{"formula": "ε-AuSn2 (100)", "case": "7.1 Å thick film", "xc": "PET-OMAD-S (machine-learned potential)", "surface energy [J/m2]": 0.69}
{"formula": "titanium chromium nitride Ti3Cr2N5", "sg": "R-3m", "xc": "DFT (r2SCAN)", "remark": "not the ground state", "DOS near EF (about ±0.4 eV) [states/eV per atom]": 0.285, "spin polarization around the Fermi energy [%]": -17.64, "highest spin moment of any atom [μB]": 2.304}